DFT results

With DFT-r2SCAN, we obtain for V2NiCu (Pm) an average volume per atom of 12.1 Å³/atom.

Calculations on Ag2MgZrO4 (P2/m, #10) with DFT-r2SCAN yield an average volume per atom of 13.7 Å³/atom.

With DFT-HSE06, we obtain for NiGe2O5 (P-1, #2) an average volume per atom of 10.1 Å³/atom.

With DFT-r2SCAN, we obtain for Mo3O5 (Pnnm) (no spin) an average volume per atom of 12.5 Å³/atom.

With DFT-r2SCAN, we obtain for MnFeHfN3 (Pc, #7) an average volume per atom of 11.8 Å³/atom.

With DFT-r2SCAN, we obtain for BaTi5Al3 (P21/m, #11) an average volume per atom of 21.4 Å³/atom.

With DFT-r2SCAN, we obtain for AuGaSiO5 (C2/m, #12) an average volume per atom of 12.8 Å³/atom.

With r2SCAN+U, we obtain for LaV2Sb3O14 (R-3m) (no spin) an average volume per atom of 13.1 Å³/atom.

Calculations on Sr5GeP2 (P21/c, #14) with DFT-r2SCAN yield an average volume per atom of 32.3 Å³/atom.

With DFT-r2SCAN, we obtain for Ba8In6O17 (C2/m, #12) an average volume per atom of 17.7 Å³/atom.

Calculations on FeCo3Ni3B3 (P63mc) with DFT-r2SCAN yield an average volume per atom of 9.1 Å³/atom.

With r2SCAN+rVV10, we obtain for CrHfO5 (P41212, #92) an average volume per atom of 14.8 Å³/atom.

Calculations on AuCrF3 (P1, #1) with r2SCAN+U yield an average volume per atom of 13.2 Å³/atom.

With r2SCAN+rVV10, we obtain for MnGeSb2 (I-42d) an average volume per atom of 29.4 Å³/atom.

With r2SCAN+U, we obtain for SrCu2Ni2F12 (Pn-3) an average volume per atom of 12.9 Å³/atom.

With r2SCAN+U, we obtain for Ni7Mn23O40 (P-1, #2) an average volume per atom of 10.8 Å³/atom.